Formula & Symmetry & Functional & off-diagonal fraction κ$_{OD}$/κ$_{L}$ at 300 K (BTE, r2SCAN) [%] & κ$_{L}$,max/κ$_{L}$,min at 300 K (r2SCAN, BTE) & Smallest principal value of the lattice thermal conductivity tensor at 300 K from the Boltzmann transport equation with r²SCAN [W/(m·K)] & Average phonon broadening relative to mode frequency at 300 K from the BTE with the r2SCAN functional [%] & Isotropically averaged lattice contribution to the thermal conductivity at 300 K (vdW-corrected r2SCAN) [W/(m·K)] \\
\hline
rhombohedral MgZnTeSe & R3m & Boltzmann equation in r²SCAN+rVV10 & 0.93 & 1.10 & 6.96 & 1.36 & 7.19 \\